Calculations on cubic AlOsRuZr [#216] with DFT (r2SCAN) yield a bulk modulus B of 218 GPa.
With SCAN, we obtain for trigonal Al₂Ga₂PAs₃ [#156] (uniaxial strain ∥ [0001]: +1%) a hole eff. mass (directional harmonic avg.) of 0.211 m_e, an energy difference ΔE with respect to the unstrained lattice of 1.101 meV per atom and a uniaxial stress (tension positive) of 1.562 GPa.
Calculations on orthorhombic titanium orthosilicate (TiSiO₄) [#65] with rigid-ion Morse (force field) yield a shear modulus (VRH average) of 128.8 GPa, a Young's modulus (Voigt–Reuss–Hill average) of 332.9 GPa, a ν (Hill average) of 0.293, an isotropic aggregate VP of 10.31 km s⁻¹, a vt (polycrystal) of 5.581 km s⁻¹ and a ΘD (elastic) of 879.6 K.
Calculations on monoclinic Al₆GaIn₃As₆Sb₄ [#5] (uniaxial strain ∥ [100]: +1%) with DFT-PBEsol yield a calculated min. direct gap of 0.604 eV.
With PET-OMat-S+D3(BJ) (machine-learned potential), we obtain for monoclinic C₅H₅FBrN [#11] (under an applied pressure of 3 GPa) an atomic volume of 10.2 Å3/atom.
With BEEF-vdW, we obtain for hexagonal SnZnMn₆ [#187] (remark: not the ground state; doubtful: it includes the strain energy of another functional's geometry) an E_f of 0.23 eV atom⁻¹.
Calculations on trigonal NiSrSO₆ [#149] (+1% biaxial strain parallel to (0001), zero out-of-plane strain) with DFT-PBEsol yield a hole eff. mass (directional harmonic avg.) of 2.593 m_e, an energy difference ΔE with respect to the unstrained lattice of 2.212 meV per atom and an average in-plane stress (tensile positive) of 3.550 GPa.
Calculations on CuV2O6 [P-1] (+1% uniaxial strain along [001]) with DFT-PBEsol (remark: doubtful) yield an average electron effective mass of 3.05 m_e.